First-principles data

r2SCAN gives ScGa2 on 6H-SiC(0001) a γ_int of 1.55 J m-2. r2SCAN gives NbH2/4H-SiC(0001) a γ_int of 1.37 J m-2. r2SCAN gives WNi4/CdS(000-1) a γ_int of 0.82 J m-2. r2SCAN gives Zr5Si3/AlGaSb2(110) a γ_int of 0.87 J m-2. r2SCAN gives ErH2/β-Ga2O3(-201) a γ_int of -4.71 J m-2. r2SCAN predicts that LaS/GaN(000-1) has a γ_int of 1.19 J m-2. r2SCAN predicts that Os/Cd2SeTe(001) has a γ_int of 1.91 J m-2. r2SCAN gives ScPt3/BP(001) a γ_int of 1.16 J m-2. r2SCAN predicts that Cd/Ge(111) has a γ_int of 0.53 J m-2. r2SCAN predicts that Ta/GaAs(110) has a γ_int of 0.08 J m-2. r2SCAN gives Cr3Ga on GaN(10-10) a γ_int of 2.22 J m-2. r2SCAN predicts that SrGe/3C-SiC(110) has a γ_int of 1.63 J m-2.